{"compound": "decomposition of adsorbed CCCHCHCHCC to adsorbed CCHCHCHCC and adsorbed atomic carbon on the Rh(100) surface", "method": "r2SCAN+rVV10//rev-vdW-DF2", "remark": "the same calculation in rev-vdW-DF2 missed its lab check; the barrier may be far too high, as the path may not begin at the reactant's lowest pose", "transition-state energy relative to the adsorbed reactant [eV]": 1.61}
{"compound": "surface step Ru(p-cymene)(1,3-chd)* → Ru(cyclo[C(C(CH3)2)CHCHC(CH3)CHCH])(1,3-chd)* + H* on CO-precovered Ru(0001) (5.7 CO nm⁻²)", "system": "1.59 nm² cell, chd: 1,3-cyclohexadiene, cymene: p-cymene", "method": "rev-vdW-DF2", "remark": "this method missed its lab check on clean surfaces' barriers", "transition-state energy relative to the adsorbed reactant [eV]": 0.43, "difference in gas-referenced transition-state energy between the covered and clean surfaces (covered − clean) [eV]": -0.05}
{"compound": "1,5-cyclooctadiene* → cyclo[CCH2CH2CHCHCH2CH2CH]* + H* over Ir(100)", "system": "cod: 1,5-cyclooctadiene", "method": "rev-vdW-DF2", "remark": "this method missed its lab check", "transition-state energy relative to the adsorbed reactant [eV]": 0.53, "TS energy vs. gas-phase reactant [eV]": -2.31}
{"compound": "the reaction HCOOH* → HCO* + OH* on Mo(110) precovered with 5.3 I per nm²", "system": "1.12 nm² cell", "method": "rev-vdW-DF2", "remark": "this method missed its lab check on clean surfaces' barriers; the layer rearranges into a higher form than its reference, and a lower one may exist", "transition-state energy relative to the adsorbed reactant [eV]": 0.27, "reverse barrier referenced to the products adsorbed separately [eV]": 1.51, "difference in gas-referenced transition-state energy between the covered and clean surfaces (covered − clean) [eV]": 0.87}